formula; symmetry; case; functional; remark; result
GaAu15Ag20; Pmm2; isolated Ga solute atom; DFT-r2SCAN; with the Ga on Ag; "heat of solution of the dopant -0.02 eV; heat of solution of the dopant at saturation 0.30 eV; change of volume by one atom of the dopant -1.4 Å³; binding energy of the dopant with a vacancy 0.17 eV"
Nb15C8Sb; Cm; dilute Sb solute; DFT-r2SCAN; -; "heat of solution of the dopant 2.77 eV; heat of solution of the dopant at saturation 3.46 eV; change of volume by one atom of the dopant 2.7 Å³; binding energy of the dopant with a vacancy 1.83 eV"
CdNb15B16; Cmm2; isolated Cd solute atom; DFT-r2SCAN; -; "heat of solution of the dopant 3.31 eV; heat of solution of the dopant at saturation 3.31 eV; change of volume by one atom of the dopant 2.5 Å³; binding energy of the dopant with a vacancy 0.86 eV"
Sc15CrC8; P3m1; dilute Cr solute; DFT-r2SCAN; -; "heat of solution of the dopant 0.92 eV; heat of solution of the dopant at saturation 0.92 eV; change of volume by one atom of the dopant -6.9 Å³; binding energy of the dopant with a vacancy 0.10 eV"
Co7SnSi16; Fm-3m; dilute Sn solute; DFT-r2SCAN; -; "heat of solution of the dopant 1.59 eV; heat of solution of the dopant at saturation 1.59 eV; change of volume by one atom of the dopant 10.3 Å³; binding energy of the dopant with a vacancy 0.71 eV"
BeNi7Si16; Fm-3m; isolated Be solute atom; DFT-r2SCAN; with the Be on Si; "heat of solution of the dopant -0.85 eV; heat of solution of the dopant at saturation -0.45 eV; change of volume by one atom of the dopant -7.1 Å³; binding energy of the dopant with a vacancy -0.74 eV"
VAg20Au15; Pmm2; dilute V solute; DFT-r2SCAN; with the V on Ag; "heat of solution of the dopant 0.40 eV; heat of solution of the dopant at saturation 0.68 eV; change of volume by one atom of the dopant -1.0 Å³; binding energy of the dopant with a vacancy 0.00 eV"
W15Mo16Mn; F-43m; dilute Mn solute; DFT-r2SCAN; with the Mn on Mo; "heat of solution of the dopant 0.41 eV; heat of solution of the dopant at saturation 0.41 eV; change of volume by one atom of the dopant -1.9 Å³; binding energy of the dopant with a vacancy 0.01 eV"
RhZr15Si16; C2; isolated Rh solute atom; DFT-r2SCAN; with the Rh on Si; "heat of solution of the dopant -0.64 eV; heat of solution of the dopant at saturation 0.88 eV; change of volume by one atom of the dopant 5.6 Å³; binding energy of the dopant with a vacancy -0.48 eV"
Ni15Si24Bi; P3m1; isolated Bi solute atom; DFT-r2SCAN; with the Bi on Si; "heat of solution of the dopant 1.84 eV; heat of solution of the dopant at saturation 1.84 eV; change of volume by one atom of the dopant 13.7 Å³; binding energy of the dopant with a vacancy 0.58 eV"
IrNb15C8; Cm; isolated Ir solute atom; DFT-PBEsol; -; "heat of solution of the dopant 0.84 eV; heat of solution of the dopant at saturation 2.15 eV; change of volume by one atom of the dopant -4.0 Å³; binding energy of the dopant with a vacancy 1.06 eV"
Ti15SiN16; Im-3m; isolated Si solute atom; DFT-r2SCAN; -; "heat of solution of the dopant 1.00 eV; heat of solution of the dopant at saturation 2.22 eV; change of volume by one atom of the dopant -2.8 Å³; binding energy of the dopant with a vacancy -0.02 eV"
OsNb15B16; Cmm2; isolated Os solute atom; DFT-r2SCAN; -; "heat of solution of the dopant 0.95 eV; heat of solution of the dopant at saturation 1.02 eV; change of volume by one atom of the dopant -4.1 Å³; binding energy of the dopant with a vacancy 1.10 eV"
Ga24Nb7Zr; P4/mmm; isolated Zr solute atom; DFT-r2SCAN; -; "heat of solution of the dopant -2.02 eV; heat of solution of the dopant at saturation 0.07 eV; change of volume by one atom of the dopant 5.3 Å³; binding energy of the dopant with a vacancy -0.10 eV"
Cu24Al7Bi; Imm2; dilute Bi solute; DFT-r2SCAN; -; "heat of solution of the dopant 1.85 eV; heat of solution of the dopant at saturation 1.85 eV; change of volume by one atom of the dopant 14.4 Å³; binding energy of the dopant with a vacancy 0.55 eV"
Pt15SiB16; Cm; isolated Si solute atom; DFT-r2SCAN; with the Si on B; "heat of solution of the dopant -0.19 eV; heat of solution of the dopant at saturation 1.26 eV; change of volume by one atom of the dopant 7.1 Å³; binding energy of the dopant with a vacancy 0.36 eV"
AgPt15B16; Cm; isolated Ag solute atom; DFT-r2SCAN; -; "heat of solution of the dopant 1.23 eV; heat of solution of the dopant at saturation 1.23 eV; change of volume by one atom of the dopant 0.6 Å³; binding energy of the dopant with a vacancy 0.55 eV"
V47AuN24; Cm; isolated Au solute atom; DFT-r2SCAN; -; "heat of solution of the dopant 3.86 eV; heat of solution of the dopant at saturation 3.86 eV; change of volume by one atom of the dopant 7.1 Å³; binding energy of the dopant with a vacancy 2.38 eV"
PtW15C16; Fmm2; isolated Pt solute atom; DFT-r2SCAN; -; "heat of solution of the dopant 3.06 eV; heat of solution of the dopant at saturation 3.40 eV; change of volume by one atom of the dopant 0.8 Å³; binding energy of the dopant with a vacancy 1.25 eV"
Pt7Rh16Mo; Cm; isolated Mo solute atom; DFT-r2SCAN; with the Mo on Rh; "heat of solution of the dopant -1.34 eV; heat of solution of the dopant at saturation 0.35 eV; change of volume by one atom of the dopant 1.4 Å³; binding energy of the dopant with a vacancy -0.05 eV"
FeW7Ta24; Fm-3m; isolated Fe solute atom; DFT-r2SCAN; with the Fe on Ta; "heat of solution of the dopant 0.24 eV; heat of solution of the dopant at saturation 0.42 eV; change of volume by one atom of the dopant -6.6 Å³"
GaIr16Si15; Cm; isolated Ga solute atom; DFT-r2SCAN; -; "heat of solution of the dopant -0.33 eV; heat of solution of the dopant at saturation 0.21 eV; change of volume by one atom of the dopant 1.8 Å³; binding energy of the dopant with a vacancy 0.18 eV"
Ag24CdSn7; Imm2; dilute Cd solute; DFT-r2SCAN; -; "heat of solution of the dopant -0.25 eV; heat of solution of the dopant at saturation -0.03 eV; change of volume by one atom of the dopant -4.0 Å³; binding energy of the dopant with a vacancy -0.06 eV"
AlZr15Si16; C2; isolated Al solute atom; DFT-r2SCAN; with the Al on Si; "heat of solution of the dopant -0.64 eV; heat of solution of the dopant at saturation -0.09 eV; change of volume by one atom of the dopant 4.1 Å³; binding energy of the dopant with a vacancy -0.41 eV"